{"formula": "Y₄GaInN₆", "sg": "C2/m", "xc": "DFT-PBEsol", "heat of formation [eV per atom]": -1.2}